DFT results

| formula | space group | functional | mean nearest-neighbour (NN) distance of gallium for a coordination number of 12 [angstrom] |
|---|---|---|---|
| GaPt6Zn | Cmmm | r2SCAN | 2.767 |